First-principles data

Within HSE06, the (100) surface of Nb8Co [I4/mmm] (4.8 Å film) is found to have a magnetic moment per atom of 0.27 μB per atom.

Within HSE06, tetragonal TaNb₂Mn₃ (110) [P4/mmm, No. 123] (6.4-Å-thick slab) is found to have a magnetic moment per atom of 0.80 μB per atom.

trigonal CoPtCu₄ (10-10) [P-3m1, No. 164] (13.5-Å-thick slab) was studied in HSE06, where its magnetic moment per atom equals 0.33 μB per atom.

Within HISS, orthorhombic scandium chromite (001) [Pnma, No. 62] (7.5-Å-thick slab) (remark: not the ground state) is found to have a magnetic moment per atom of 0.60 μB per atom.

tetragonal EuPtGe₃ (100) [I4mm, No. 107] (4.4-Å-thick slab) was studied in HSE06, where its magnetic moment per atom equals 1.46 μB per atom.

Within r2SCAN+rVV10, hexagonal CsCoF₃ [P6₃/mmc, No. 194] is found to have a magnetic moment per atom of 0.60 μB per atom.

The (10-10) surface of BaGdO3 [R-3c] (7.1 Å film) was studied in PBEsol, where its magnetic moment per atom equals 1.20 μB per atom.

ThCr2Si2-type HoFe₂Si₂ was studied in v2-sregTM, where its magnetic moment per atom equals 0.99 μB per atom.

hexagonal IrCo (11-20) [P-6m2, No. 187] (5.3-Å-thick slab) was studied in HSE06, where its magnetic moment per atom equals 1.47 μB per atom.

tetragonal Co₄Pd₄PtNi₄ [I4/m, No. 87] was studied in optPBE-vdW, where its magnetic moment per atom equals 0.88 μB per atom.

Within PBEsol, hexagonal VGaO₃ (10-10) [P6₃/mmc, No. 194] (8.2-Å-thick slab) is found to have a magnetic moment per atom of 0.40 μB per atom.

Within HSE06, tetragonal RuCoNiAl (100) [I-4m2, No. 119] (5.4-Å-thick slab) is found to have a magnetic moment per atom of 1.07 μB per atom.

orthorhombic Ti₅VRh₆ (010) [Immm, No. 71] (10.3-Å-thick slab) was studied in r2SCAN, where its magnetic moment per atom equals 0.30 μB per atom.

Within HSE06, trigonal CaIr₂O₆ (11-20) [P-31m, No. 162] (7.9-Å-thick slab) is found to have a magnetic moment per atom of 0.30 μB per atom.

Within HSE06, the (100) surface of FePt2Ni6 [C2/m] (7.7 Å film) is found to have a magnetic moment per atom of 1.04 μB per atom.

rhombohedral Fe₂Co₂Ni (11-20) [R3m, No. 160] (4.9-Å-thick slab) was studied in HSE12s, where its magnetic moment per atom equals 2.34 μB per atom.